Simulation summary

When CoTeO3 (Pnma) is calculated with r²SCAN+U, the crystal density is 6.41 g/cc.
When the Mn-Pd-Au compound Mn6PdAu2 (I4/mmm) is calculated with r2SCAN, the crystal density is 9.86 g/cc, the signed distance to the hull of all other phases (positive above) is 66 meV/atom, the cohesive energy is 3.65 eV atom⁻¹ and the D(EF) is 0.47 per eV per atom.
When the lead manganese oxide Pb4MnO5 (Cmcm) is calculated with r²SCAN+U, the crystal density is 6.06 g/cc and the signed distance to the hull of all other phases (positive above) is 59 meV/atom.
We ran r2SCAN on Rb2SiTe3 (C2/m) and found that its crystal density is 3.82 g/cc and its cohesive energy is 2.97 eV atom⁻¹.
When the barium aluminum silicide BaAl2Si2 (P-3m1) is calculated with r2SCAN, the crystal density is 3.39 g/cc, the signed distance to the hull of all other phases (positive above) is 29 meV/atom, the cohesive energy is 4.05 eV atom⁻¹ and the D(EF) is 0.11 per eV per atom.
When the iron platinum bromide Fe2PtBr8 (C2/m) is calculated with r²SCAN+U+rVV10, the crystal density is 4.62 g/cc and the signed distance to the hull of all other phases (positive above) is 147 meV/atom.
Measurements on BiOI (P4/nmm) find a density of 7.922 g/cm³ (tetragonal, 298 K). We ran r²SCAN+D4 on tetragonal BiOI (P4/nmm) and found that its crystal density is 7.83 g/cc and its signed distance to the hull of all other phases (positive above) is -35 meV/atom.
We ran PBE on the cerium technetium silicide CeTcSi2 (Cmcm) and found that its crystal density is 6.57 g/cc, its signed distance to the hull of all other phases (positive above) is 60 meV/atom, its cohesive energy is 5.74 eV atom⁻¹ and its D(EF) is 1.51 per eV per atom.